{"formula": "CH2C(O)O* dissociation to CHC(O)O* + H* at the (211) surface of rhodium", "xc": "RPBE//rev-vdW-DF2", "reaction barrier measured from the adsorbed reactant [eV]": 0.91}
{"formula": "amorphous Al2O3 with 7.2 OH per 100 Å² of surface", "case": "reaction MoCl5 → MoCl4* + Cl* at a full inhibitor layer of butylsilane (bound by SiH3(nBu) + H* → SiC4H11* + H2; 2.7 per nm²), less one molecule per cell,, surface cell area 1.11 nm²", "xc": "optB88-vdW//r²SCAN+rVV10", "remark": "not checked against measurements; from a constrained structure, not a true saddle; one patch of a glass that a learned potential made; the constraint may raise the top; the slab has a lower form", "ETS − E(separated reactants) [eV]": -1.00, "activation energy from the adsorbed state [eV]": 0.35, "ΔETS = ETS(with inhibitor) − ETS(without inhibitor), best site on each surface [eV]": 0.59}